Relaxed structures from a DFT study of interstitial B at the Frank partial of vacancy type in Si (Fd-3m)

They can include metastable forms and reference structures, such as a clean host or a free molecule. Learned potentials proposed many of the starting structures, and made any amorphous part.

The defect in the dipole's cell (BSi616, charge -1), relaxed in r2SCAN:
617
Lattice="21.269 -20.057 -2.2998 19.0102 20.057 1.6686 0 0 15.3992" pbc="T T T"
Si 29.502 -3.271 -0.629
Si 36.247 -2.776 -0.578
Si 36.276 -0.378 -0.595
Si 31.856 -7.08 -0.527
Si 34.013 -6.029 -0.546
Si 34.003 -3.62 -0.541
Si 23.02 -11.038 -0.358
Si 29.713 -10.616 -0.439
Si 25.245 -10.176 -0.388
Si 25.264 -7.823 -0.395
Si 20.738 -7.281 -0.357
Si 27.446 -6.842 -0.434
Si 20.725 -4.979 -0.359
Si 27.444 -4.484 -0.435
Si 22.921 -4.203 -0.37
Si 18.58 -1.133 -0.388
Si 18.446 -17.268 -0.313
Si 20.717 -16.522 -0.328
Si 20.742 -14.171 -0.326
Si 22.996 -13.388 -0.349
Si 16.248 -13.235 -0.284
Si 16.231 -10.895 -0.282
Si 18.505 -10.303 -0.321
Si 18.504 -7.994 -0.334
Si 14.007 -6.875 -0.287
Si 14.023 -4.543 -0.328
Si 16.328 -4.167 -0.347
Si 22.693 -1.929 -0.336
Si 24.77 -1.08 -0.299
Si 24.882 1.2 -0.268
Si 11.75 -9.708 -0.184
Si 11.719 -7.322 -0.155
B 26.828 1.498 -0.215
Si 7.349 -6.055 -0.073
Si 7.383 -3.638 -0.031
Si 9.653 -2.888 -0.039
Si 0.569 0.39 0.038
Si 2.815 -0.388 0.057
Si 7.31 0.432 0.14
Si 9.546 -0.352 0.248
Si 29.508 -0.242 1.247
Si 30.683 -3.916 1.349
Si 13.179 -1.363 1.277
Si 39.707 -0.379 1.325
Si 37.468 0.403 1.316
Si 30.707 -6.341 1.388
Si 32.835 -2.796 1.375
Si 15.458 -1.139 1.431
Si 33.023 -0.318 1.38
Si 27.393 0.546 1.434
Si 30.739 3.333 1.45
Si 33.014 3.847 1.405
Si 33.003 6.21 1.431
Si 26.369 -13.268 1.546
Si 26.391 -10.895 1.53
Si 28.575 -9.902 1.489
Si 28.601 -7.52 1.478
Si 24.122 -7.123 1.537
Si 24.136 -4.786 1.54
Si 26.323 -3.803 1.509
Si 15.442 1.126 1.531
Si 28.536 7.376 1.491
Si 28.509 9.755 1.524
Si 21.862 -17.289 1.597
Si 24.12 -16.494 1.584
Si 17.338 -14.096 1.635
Si 24.14 -14.132 1.573
Si 19.611 -13.407 1.607
Si 19.63 -11.068 1.601
Si 21.881 -10.305 1.572
Si 21.897 -7.971 1.563
Si 15.105 -7.728 1.635
Si 17.394 -7.229 1.595
Si 17.41 -4.934 1.578
Si 19.625 -4.22 1.566
Si 12.957 -3.65 1.597
Si 19.587 -1.916 1.55
Si 26.089 -1.484 1.559
Si 21.724 -1.147 1.596
Si 21.702 1.152 1.627
Si 17.551 1.947 1.602
Si 23.945 4.179 1.638
Si 26.252 4.54 1.578
Si 26.26 6.877 1.591
Si 24.079 10.965 1.626
Si 24.087 13.33 1.638
Si 12.844 -10.606 1.73
Si 15.117 -10.065 1.653
Si 23.844 1.906 1.653
Si 17.366 4.226 1.676
Si 12.777 4.418 1.742
Si 19.569 4.998 1.661
Si 19.551 7.305 1.677
Si 14.99 7.807 1.718
Si 21.791 8.028 1.652
Si 15.013 10.17 1.73
Si 21.797 10.347 1.656
Si 17.243 11.041 1.696
Si 17.263 13.395 1.703
Si 19.522 14.181 1.677
Si 19.544 16.533 1.69
Si 21.823 17.284 1.677
Si 8.403 -6.996 1.836
Si 10.648 -6.367 1.797
Si 10.653 -3.949 1.844
Si 12.8 6.798 1.764
Si 10.564 10.579 1.785
Si 3.966 -3.558 1.925
Si 6.237 -2.806 1.911
Si 10.694 3.141 1.939
Si 6.23 3.651 1.945
Si 6.24 6.044 1.918
Si 8.42 7.04 1.885
Si 6.191 -0.393 2.04
Si 3.953 0.401 1.994
Si 31.187 1.095 1.958
Si 3.993 2.794 1.958
Si 10.561 0.676 2.23
Si 12.603 -0.116 3.143
Si 31.826 -7.027 3.347
Si 34.007 -6.024 3.293
Si 33.99 -3.619 3.284
Si 36.255 -2.785 3.27
Si 36.415 -0.397 3.269
Si 34.227 0.421 3.267
Si 34.073 2.857 3.31
Si 36.332 3.593 3.292
Si 29.707 -10.601 3.418
Si 27.442 -6.875 3.413
Si 27.442 -4.53 3.419
Si 29.582 -3.474 3.387
Si 16.457 -1.895 3.377
Si 29.553 -1.151 3.393
Si 14.224 1.583 3.444
Si 29.624 4.166 3.392
Si 29.617 6.524 3.428
Si 31.885 7.077 3.372
Si 18.453 -17.269 3.545
Si 20.721 -16.522 3.529
Si 20.745 -14.173 3.528
Si 22.997 -13.392 3.502
Si 23.018 -11.044 3.493
Si 18.482 -10.331 3.53
Si 25.243 -10.189 3.461
Si 18.493 -8.014 3.516
Si 25.259 -7.841 3.454
Si 20.73 -7.293 3.491
Si 20.72 -4.986 3.484
Si 14.03 -4.536 3.525
Si 16.337 -4.163 3.505
Si 22.919 -4.214 3.465
Si 22.77 -1.931 3.503
Si 18.601 -1.133 3.476
Si 24.882 -1.115 3.501
Si 18.584 1.167 3.523
Si 27.333 3.721 3.523
Si 25.19 7.733 3.543
Si 25.173 10.088 3.54
Si 27.437 10.675 3.473
Si 16.195 -13.302 3.566
Si 16.201 -10.942 3.568
Si 14.013 -6.868 3.566
Si 24.861 1.157 3.595
Si 27.137 1.421 3.58
Si 20.739 1.926 3.576
Si 13.977 3.867 3.641
Si 20.668 4.232 3.581
Si 16.166 4.82 3.61
Si 22.888 4.944 3.573
Si 16.158 7.148 3.635
Si 22.896 7.243 3.573
Si 18.386 7.992 3.605
Si 18.397 10.326 3.615
Si 20.651 11.093 3.586
Si 20.671 13.433 3.596
Si 16.117 14.14 3.634
Si 22.95 14.134 3.57
Si 16.131 16.505 3.639
Si 18.395 17.299 3.621
Si 11.756 -9.697 3.673
Si 11.724 -7.314 3.7
Si 11.663 7.493 3.706
Si 11.692 9.886 3.714
Si 13.87 10.892 3.664
Si 13.886 13.273 3.668
Si 7.348 -6.055 3.778
Si 7.382 -3.638 3.819
Si 9.652 -2.887 3.811
Si 9.559 6.318 3.813
Si 2.817 -0.385 3.911
Si 0.571 0.391 3.896
Si 7.365 2.87 3.874
Si 9.547 3.887 3.859
Si 7.306 0.435 3.992
Si 9.542 -0.351 4.098
Si 30.996 0.634 4.299
Si 28.038 -0.331 4.928
Si 13.173 -1.363 5.124
Si 32.98 -0.4 5.111
Si 32.859 -2.848 5.225
Si 39.731 -0.381 5.202
Si 37.502 0.402 5.202
Si 30.634 2.981 5.181
Si 32.91 3.691 5.231
Si 30.71 -6.347 5.331
Si 15.45 -1.137 5.274
Si 32.931 6.107 5.276
Si 24.121 -16.493 5.438
Si 24.141 -14.131 5.426
Si 26.369 -13.264 5.4
Si 26.39 -10.89 5.387
Si 21.866 -10.326 5.422
Si 28.571 -9.891 5.353
Si 21.878 -7.997 5.414
Si 28.591 -7.505 5.352
Si 17.392 -7.236 5.445
Si 24.1 -7.169 5.386
Si 17.417 -4.938 5.428
Si 24.081 -4.849 5.387
Si 19.637 -4.222 5.417
Si 26.262 -3.939 5.351
Si 30.687 -3.925 5.372
Si 12.956 -3.649 5.448
Si 19.64 -1.916 5.399
Si 26.122 -1.646 5.386
Si 21.794 -1.155 5.443
Si 15.442 1.128 5.367
Si 17.554 1.949 5.433
Si 28.548 7.405 5.377
Si 28.511 9.776 5.395
Si 21.865 -17.289 5.452
Si 17.317 -14.118 5.484
Si 19.593 -13.424 5.456
Si 19.615 -11.086 5.452
Si 15.106 -10.086 5.502
Si 15.102 -7.742 5.484
Si 21.791 1.146 5.503
Si 17.365 4.227 5.522
Si 23.987 4.164 5.49
Si 26.302 4.508 5.508
Si 19.567 4.999 5.506
Si 26.282 6.861 5.475
Si 19.551 7.307 5.522
Si 21.791 8.031 5.497
Si 21.797 10.35 5.503
Si 17.243 11.043 5.546
Si 24.08 10.965 5.469
Si 24.087 13.33 5.484
Si 19.524 14.185 5.527
Si 19.55 16.536 5.54
Si 21.826 17.287 5.528
Si 12.832 -10.637 5.577
Si 10.648 -6.364 5.649
Si 23.964 1.885 5.567
Si 12.774 4.418 5.591
Si 12.8 6.795 5.613
Si 14.988 7.809 5.568
Si 15.014 10.169 5.579
Si 10.55 10.613 5.648
Si 17.266 13.396 5.552
Si 8.402 -6.99 5.692
Si 10.653 -3.948 5.694
Si 8.417 7.051 5.739
Si 3.967 -3.559 5.776
Si 6.237 -2.805 5.762
Si 3.953 0.403 5.85
Si 3.993 2.796 5.81
Si 10.692 3.141 5.789
Si 6.229 3.655 5.797
Si 6.239 6.049 5.771
Si 6.19 -0.393 5.893
Si 10.56 0.677 6.08
Si 12.604 -0.113 6.989
Si 34.022 -6.047 7.144
Si 34.023 -3.644 7.129
Si 36.263 -2.786 7.114
Si 29.073 -0.465 7.073
Si 36.308 -0.389 7.087
Si 34.074 0.426 7.058
Si 36.299 3.575 7.138
Si 31.864 -7.1 7.208
Si 29.378 -3.068 7.213
Si 16.457 -1.899 7.211
Si 34.025 2.839 7.154
Si 29.661 3.979 7.191
Si 29.628 6.401 7.249
Si 31.87 7.032 7.22
Si 23.014 -11.043 7.345
Si 29.709 -10.611 7.271
Si 25.241 -10.178 7.316
Si 25.257 -7.824 7.314
Si 20.73 -7.296 7.344
Si 27.439 -6.831 7.284
Si 20.724 -4.987 7.341
Si 27.417 -4.466 7.296
Si 22.928 -4.22 7.329
Si 18.601 -1.136 7.301
Si 14.228 1.584 7.285
Si 27.436 10.684 7.335
Si 18.429 -17.277 7.391
Si 20.705 -16.528 7.376
Si 20.734 -14.178 7.377
Si 22.99 -13.393 7.353
Si 16.181 -13.317 7.417
Si 16.193 -10.955 7.419
Si 18.475 -10.338 7.381
Si 18.49 -8.019 7.368
Si 14.008 -6.878 7.413
Si 14.027 -4.544 7.372
Si 16.333 -4.167 7.35
Si 22.853 -1.932 7.351
Si 25.007 -1.16 7.372
Si 18.574 1.164 7.352
Si 20.726 1.926 7.397
Si 27.4 3.524 7.423
Si 20.671 4.233 7.419
Si 22.892 4.946 7.404
Si 22.895 7.247 7.414
Si 25.185 7.754 7.388
Si 25.17 10.103 7.387
Si 20.651 11.095 7.433
Si 20.672 13.434 7.445
Si 22.951 14.133 7.418
Si 11.751 -9.714 7.519
Si 11.719 -7.326 7.547
Si 25.092 1.094 7.453
Si 13.978 3.866 7.487
Si 16.166 4.821 7.456
Si 16.158 7.148 7.482
Si 18.385 7.993 7.451
Si 18.397 10.326 7.463
Si 13.871 10.892 7.509
Si 13.888 13.273 7.508
Si 16.121 14.136 7.484
Si 16.137 16.499 7.486
Si 18.401 17.298 7.472
Si 7.347 -6.05 7.63
Si 11.664 7.489 7.55
Si 11.695 9.879 7.555
Si 7.381 -3.635 7.67
Si 9.652 -2.886 7.661
Si 7.365 2.87 7.725
Si 9.547 3.887 7.708
Si 9.559 6.317 7.661
Si 2.825 -0.387 7.772
Si 0.583 0.39 7.764
Si 7.307 0.434 7.843
Si 9.543 -0.351 7.949
Si 27.404 1.164 7.892
Si 30.695 0.396 8.783
Si 32.919 -0.426 8.93
Si 32.858 -2.865 9.037
Si 13.177 -1.365 8.967
Si 39.685 -0.381 9.039
Si 37.432 0.394 9.03
Si 30.695 -6.32 9.095
Si 30.662 -3.875 9.052
Si 15.455 -1.138 9.113
Si 30.622 2.917 9.101
Si 32.887 3.663 9.101
Si 32.917 6.081 9.131
Si 26.368 -13.264 9.248
Si 26.39 -10.889 9.235
Si 28.57 -9.891 9.199
Si 28.596 -7.502 9.193
Si 24.102 -7.154 9.247
Si 19.63 -1.919 9.221
Si 15.44 1.127 9.208
Si 28.557 7.341 9.202
Si 28.516 9.733 9.232
Si 21.858 -17.291 9.297
Si 24.117 -16.495 9.285
Si 17.308 -14.126 9.336
Si 24.139 -14.132 9.273
Si 19.586 -13.427 9.306
Si 19.612 -11.088 9.302
Si 21.865 -10.323 9.273
Si 21.878 -7.992 9.269
Si 15.096 -7.749 9.332
Si 17.385 -7.241 9.293
Si 17.408 -4.942 9.276
Si 24.086 -4.83 9.262
Si 19.625 -4.226 9.264
Si 26.267 -3.896 9.26
Si 12.956 -3.651 9.294
Si 21.783 -1.16 9.255
Si 21.784 1.141 9.3
Si 17.548 1.949 9.265
Si 23.959 1.872 9.329
Si 23.974 4.152 9.312
Si 26.283 4.506 9.307
Si 19.567 5.001 9.346
Si 26.277 6.856 9.291
Si 21.788 8.033 9.34
Si 21.795 10.352 9.35
Si 24.077 10.968 9.319
Si 24.086 13.333 9.335
Si 12.824 -10.648 9.426
Si 15.098 -10.094 9.351
Si 26.069 -1.604 9.398
Si 17.365 4.227 9.365
Si 12.777 4.414 9.438
Si 19.549 7.308 9.367
Si 14.989 7.808 9.416
Si 15.016 10.169 9.426
Si 17.245 11.04 9.395
Si 17.268 13.393 9.403
Si 19.525 14.182 9.378
Si 19.55 16.533 9.392
Si 21.826 17.286 9.379
Si 8.403 -7.001 9.533
Si 10.647 -6.369 9.495
Si 10.653 -3.951 9.542
Si 12.803 6.791 9.459
Si 10.568 10.565 9.504
Si 3.966 -3.559 9.627
Si 6.236 -2.804 9.613
Si 10.694 3.139 9.637
Si 6.231 3.653 9.649
Si 6.24 6.046 9.622
Si 8.418 7.044 9.591
Si 6.195 -0.393 9.747
Si 3.958 0.402 9.706
Si 3.995 2.795 9.662
Si 10.566 0.675 9.929
Si 27.643 0.076 9.957
Si 29.729 -0.676 10.718
Si 12.611 -0.116 10.836
Si 36.267 -0.39 10.94
Si 34.012 0.401 10.915
Si 31.848 -7.073 11.006
Si 34.015 -6.044 10.986
Si 34.006 -3.644 10.97
Si 29.581 -3.154 11.001
Si 36.248 -2.787 10.958
Si 34.013 2.819 11.014
Si 36.287 3.566 10.992
Si 29.711 -10.613 11.112
Si 27.468 -6.802 11.132
Si 16.458 -1.898 11.053
Si 18.603 -1.135 11.136
Si 14.234 1.583 11.132
Si 29.604 3.948 11.074
Si 29.613 6.376 11.111
Si 31.854 7.019 11.07
Si 18.436 -17.271 11.238
Si 20.711 -16.524 11.223
Si 20.741 -14.173 11.223
Si 22.996 -13.386 11.2
Si 23.024 -11.034 11.192
Si 18.469 -10.343 11.23
Si 25.252 -10.165 11.165
Si 18.48 -8.025 11.217
Si 25.279 -7.806 11.162
Si 20.717 -7.303 11.195
Si 20.701 -4.997 11.192
Si 14.027 -4.541 11.221
Si 27.49 -4.424 11.154
Si 16.333 -4.165 11.199
Si 22.894 -4.222 11.186
Si 22.712 -1.943 11.217
Si 18.57 1.165 11.179
Si 20.719 1.927 11.211
Si 22.884 4.942 11.239
Si 22.893 7.242 11.25
Si 25.185 7.741 11.227
Si 25.17 10.093 11.228
Si 27.438 10.668 11.169
Si 16.172 -13.322 11.268
Si 16.187 -10.96 11.268
Si 14.008 -6.875 11.261
Si 24.806 -1.11 11.271
Si 27.295 3.662 11.278
Si 13.98 3.865 11.336
Si 20.664 4.233 11.259
Si 16.168 4.82 11.304
Si 16.159 7.148 11.331
Si 18.386 7.991 11.301
Si 18.397 10.324 11.314
Si 20.651 11.092 11.283
Si 20.672 13.432 11.296
Si 16.124 14.137 11.334
Si 22.949 14.134 11.269
Si 16.138 16.502 11.336
Si 18.398 17.297 11.322
Si 11.749 -9.711 11.366
Si 11.719 -7.324 11.395
Si 24.777 1.16 11.366
Si 11.673 7.47 11.405
Si 11.71 9.852 11.41
Si 13.877 10.884 11.363
Si 13.898 13.265 11.362
Si 7.348 -6.056 11.474
Si 7.383 -3.639 11.517
Si 9.653 -2.888 11.509
Si 9.562 6.31 11.511
Si 2.807 -0.388 11.615
Si 0.556 0.388 11.601
Si 7.368 2.867 11.575
Si 9.551 3.882 11.559
Si 7.315 0.433 11.694
Si 27.031 1.398 11.704
Si 9.55 -0.352 11.8
Si 13.185 -1.363 12.818
Si 32.91 -0.426 12.849
Si 30.663 0.328 12.763
Si 30.724 -6.367 12.939
Si 30.732 -3.956 12.901
Si 32.884 -2.871 12.913
Si 39.674 -0.38 12.885
Si 37.418 0.398 12.877
Si 32.861 3.656 12.948
Si 28.574 -9.899 13.043
Si 28.605 -7.515 13.037
Si 15.465 -1.137 12.963
Si 30.59 2.884 12.982
Si 32.905 6.074 12.98
Si 28.541 7.358 13.048
Si 21.862 -17.289 13.144
Si 24.12 -16.494 13.132
Si 24.14 -14.131 13.122
Si 26.368 -13.265 13.096
Si 19.624 -11.074 13.148
Si 26.392 -10.891 13.083
Si 21.876 -10.311 13.119
Si 21.888 -7.979 13.113
Si 17.381 -7.242 13.144
Si 24.111 -7.134 13.087
Si 17.401 -4.945 13.128
Si 24.103 -4.804 13.093
Si 19.616 -4.227 13.12
Si 26.275 -3.83 13.076
Si 12.958 -3.648 13.144
Si 19.573 -1.922 13.086
Si 21.705 -1.148 13.132
Si 15.45 1.129 13.056
Si 17.561 1.947 13.112
Si 28.511 9.743 13.077
Si 17.328 -14.102 13.181
Si 19.603 -13.413 13.151
Si 15.095 -10.093 13.199
Si 15.091 -7.749 13.18
Si 25.999 -1.536 13.207
Si 21.639 1.151 13.181
Si 17.366 4.225 13.214
Si 23.942 4.188 13.173
Si 26.253 4.557 13.211
Si 19.568 4.997 13.195
Si 26.256 6.888 13.162
Si 19.551 7.304 13.216
Si 21.792 8.024 13.187
Si 21.797 10.345 13.198
Si 17.246 11.04 13.248
Si 24.078 10.966 13.163
Si 24.086 13.33 13.181
Si 19.524 14.182 13.229
Si 19.547 16.533 13.244
Si 21.823 17.284 13.23
Si 12.818 -10.65 13.272
Si 10.649 -6.366 13.345
Si 23.759 1.924 13.257
Si 12.783 4.408 13.293
Si 12.809 6.783 13.315
Si 14.993 7.805 13.271
Si 15.018 10.168 13.283
Si 10.562 10.581 13.326
Si 17.267 13.395 13.256
Si 8.404 -6.994 13.382
Si 10.654 -3.948 13.391
Si 8.419 7.042 13.436
Si 3.966 -3.563 13.476
Si 6.237 -2.808 13.461
Si 3.955 0.401 13.545
Si 3.994 2.794 13.508
Si 10.698 3.136 13.489
Si 6.23 3.652 13.495
Si 6.239 6.045 13.469
Si 6.192 -0.395 13.59
Si 27.461 0.272 13.725
Si 10.573 0.672 13.782
Si 29.425 -0.88 14.411
Si 12.622 -0.115 14.69
Si 34.035 0.45 14.789
Si 36.309 3.588 14.837
Si 16.441 -1.899 14.918
Si 34.034 2.873 14.858
Si 29.531 3.952 14.908
Si 29.582 6.377 14.947
Si 31.841 7.016 14.917
Si 14.25 1.581 14.988
Si 27.435 10.679 15.017
Si 18.525 1.166 15.062
Si 20.661 1.936 15.112
Si 27.227 3.449 15.088
Si 20.654 4.241 15.122
Si 22.872 4.956 15.11
Si 22.885 7.253 15.115
Si 25.172 7.771 15.086
Si 25.165 10.113 15.085
Si 20.655 11.087 15.134
Si 20.673 13.427 15.146
Si 22.952 14.128 15.119
Si 13.985 3.862 15.192
Si 16.173 4.815 15.158
Si 16.163 7.143 15.184
Si 11.668 7.484 15.247
Si 18.391 7.987 15.154
Si 11.699 9.874 15.249
Si 18.399 10.321 15.165
Si 13.871 10.895 15.213
Si 13.884 13.278 15.216
Si 16.115 14.141 15.184
Si 16.122 16.507 15.188
Si 18.388 17.298 15.171
Si 7.367 2.867 15.422
Si 9.55 3.882 15.406
Si 9.562 6.311 15.358
